At the rev-vdW-DF2 level, the band of the O-H stretch of hydrogen-bonded OH bonded to Ta (one mode per cell) at the reacting site after the step Ta-O-H* + HfCl4 → Ta-O-HfCl3* + HCl (earlier: TaCl5 binds at O-H and loses Cl as HCl, then H2O replaces the grafted group's Cl with OH, releasing HCl (four times)) on (101) surface of α-cristobalite SiO₂ with 4.9 Q³ silanols/nm² (1.6 nm² surface cell) (remark: not checked against measurements; the product may have lower forms) shows an infrared intensity (per cell, field normal to the surface) of 100 km/mol. According to rev-vdW-DF2, the band of the scissor of CH2 bonded to three Mo (one mode per cell) at the reacting site after the step Me* → CH2* + H* (earlier: Me is adsorbed alone) on bare Mo(110) (1.1 nm² cell) (remark: not checked against measurements; the product may have lower forms) has an infrared intensity (per cell, field normal to the surface) of 6.2 km/mol. According to r2SCAN+rVV10, the band of the rock of CH3 bonded to C (mixed with the C-C stretch of CH3 bonded to C; the 3rd highest in wavenumber of 4 such; 4 modes per cell) at the reacting site after the step N-H* + Mo(NtBu)2(NMe2)2 → N-Mo(NtBu)2(NMe2)* + HNMe2 on β-Si3N4(0001) with 6.0 NH2 and 6.0 NH per nm² (1.5 nm² cell) (remark: not checked against measurements; the product may have lower forms) has an infrared intensity (per cell, field normal to the surface) of 0.3 km/mol. At the r2SCAN+rVV10 level, the band of the symmetric N-H stretch of NH2 bonded to Si (the higher in wavenumber of 2 such; one mode per cell) at the reacting site after the step N-H* + MoO2Cl2 → N-MoO2Cl* + HCl on Si(100)-(2×1), with one NH2 and one H on each dimer, and every NH2 on the same side of the row (1.2 nm² cell) (remark: not checked against measurements; the product may have lower forms) shows an infrared intensity (per cell, field normal to the surface) of 2.4 km/mol. According to DFT (PBEsol), the band of the O-H stretch of weakly hydrogen-bonded OH bonded to Ga (one mode per cell) at the reacting site before the step O-H* + WF6 → O-WF5* + HF on a-InGaZnO₄ surface at a coverage of 6.9 OH/nm² (1.2 nm² surface cell) (remark: not checked against measurements; one small patch, and a learned potential made the glass) has an infrared intensity (per cell, field normal to the surface) of 0.0 km/mol. According to DFT (PBEsol), the band of the symmetric C-H stretch of CH3 bonded to Si (one mode per cell) at the reacting site after the step SiH3CH3(g) → SiH2CH3* + H* (at the two atoms of one dimer (bare Si and bare Si)) on clean Si₀.₅Ge₀.₅(001)-(2×1) surface (2.5 nm² surface cell) (remark: not checked against measurements; the product may have lower forms) has an infrared intensity (per cell, field normal to the surface) of 0.0 km/mol.